First-principles data

## LiB₂C₄ (Amm2, orthorhombic)
PBEsol+D3 results
electronic density of states near the Fermi level (within about 0.2 eV): 0.218 states/eV per atom

## TiAl (P-3m1), (10-10) surface, 7.7 Å film
LDA results
electronic density of states near the Fermi level (within about 0.2 eV): 1.121 states/eV per atom

## BiPbTi₂O₆ (R3, rhombohedral), 2D sheet, 1-layer-thick film
PBE results
electronic density of states near the Fermi level (within about 0.2 eV): 0.695 states/eV per atom

## In3GaTe4 (P-1), (010) surface, 13.9 Å film
PBEsol results
electronic density of states near the Fermi level (within about 0.2 eV): 0.262 states/eV per atom

## PtTe (R3̄m, rhombohedral)
r²SCAN results
electronic density of states near the Fermi level (within about 0.2 eV): 0.440 states/eV per atom
average Fermi velocity: 8.418 10⁵ m/s

## FeBC (P6₃mc, hexagonal), (101̄0) slab, thickness t = 7.1 Å
PBEsol results
remark: doubtful: the cells may differ in a second way, such as a distortion that only some of them made, so their differences needn't come from the stated change
electronic density of states near the Fermi level (within about 0.2 eV): 0.575 states/eV per atom
spin polarisation near the Fermi level: -47.03 %
maximum local spin moment: 2.552 μ_B

## IrMn₃ (P6₃/mmc, hexagonal), (0001) slab, thickness t = 4.0 Å
WC results
remark: doubtful
electronic density of states near the Fermi level (within about 0.2 eV): 1.116 states/eV per atom

## Ti₂Hf₂CN₃ (R3̄m, rhombohedral), (112̄0) slab, thickness t = 4.7 Å
PBE results
electronic density of states near the Fermi level (within about 0.2 eV): 0.541 states/eV per atom

## PdPtGe₂ (Pmc2₁, orthorhombic), (010) slab, thickness t = 12.3 Å
PBEsol results
electronic density of states near the Fermi level (within about 0.2 eV): 0.461 states/eV per atom

## SnTiSe₄ (P2/m, monoclinic), 2D sheet, 1-layer-thick film
r²SCAN results
electronic density of states near the Fermi level (within about 0.2 eV): 0.183 states/eV per atom

## Mo₂Ti (Fmmm, orthorhombic), (001) slab, thickness t = 6.6 Å
LDA results
electronic density of states near the Fermi level (within about 0.2 eV): 1.160 states/eV per atom

## Hf2P3I3 (Pm), sheet, 2 layers
PBE results
remark: doubtful: differences from other cells or methods may come from unequal k-meshes, smearings or other settings
electronic density of states near the Fermi level (within about 0.2 eV): 0.214 states/eV per atom

## Ga₂Zr₃ (P4/mbm, tetragonal), (100) slab, thickness t = 14.5 Å
r²SCAN results
electronic density of states near the Fermi level (within about 0.2 eV): 1.108 states/eV per atom

## LaLi₄Rb (P6/mmm, hexagonal), (112̄0) slab, thickness t = 7.8 Å
PBE results
remark: doubtful
electronic density of states near the Fermi level (within about 0.2 eV): 0.791 states/eV per atom

## In3Sn (Cm), (010) surface, 11.0 Å film
r²SCAN+D3(BJ)+SOC results
remark: doubtful
electronic density of states near the Fermi level (within about 0.2 eV): 0.221 states/eV per atom

## TaTiSi₄ (F222, orthorhombic)
r²SCAN results
electronic density of states near the Fermi level (within about 0.2 eV): 0.246 states/eV per atom

## PdAuSn2, (10-10) film, about 15 Å thick, with Bi for the outermost Sn
r²SCAN results
remark: doubtful
electronic density of states near the Fermi level (within about 0.2 eV): 0.485 states/eV per atom

## CrTiSb₂, (101̄0) slab, ≈14-Å-thick layer
LDA results
electronic density of states near the Fermi level (within about 0.2 eV): 0.642 states/eV per atom
spin polarisation near the Fermi level: 9.63 %
maximum local spin moment: 2.743 μ_B

## Cu₂AgPt (Pmm2, orthorhombic), (110) slab, thickness t = 4.4 Å
LDA results
remark: doubtful
electronic density of states near the Fermi level (within about 0.2 eV): 0.481 states/eV per atom

## Zn₃Li (P6₃/mmc, hexagonal)
PBEsol results
electronic density of states near the Fermi level (within about 0.2 eV): 0.243 states/eV per atom

## TiTa₂C₃ (Immm, orthorhombic), (001) slab, thickness t = 14.1 Å
r²SCAN results
electronic density of states near the Fermi level (within about 0.2 eV): 0.306 states/eV per atom

## rock-salt TaC
PBE results
electronic density of states near the Fermi level (within about 0.2 eV): 0.320 states/eV per atom
average Fermi velocity: 9.457 10⁵ m/s

## AuCd3 (Pm-3m), (111) surface, 9.8 Å film
revPBE results
remark: doubtful
electronic density of states near the Fermi level (within about 0.2 eV): 0.319 states/eV per atom

## 4H hexagonal Ag, (0001) slab, thickness t = 12.1 Å
PBE results
electronic density of states near the Fermi level (within about 0.2 eV): 0.288 states/eV per atom